First-principles data

Mg3IrCu (space group Cmcm), (001) surface, 8.9 Å film | HSE06 | computed band gap: 0.00 eV
rhombohedral SrAu2Cu (space group R-3m) | HISS | computed band gap: 0.00 eV
orthorhombic calcium peroxide (CaO2) (space group Immm) | GLLB-SC | computed band gap: 4.66 eV
monoclinic CaLi4As2 (space group C2/m) | HSE06 | computed band gap: 1.56 eV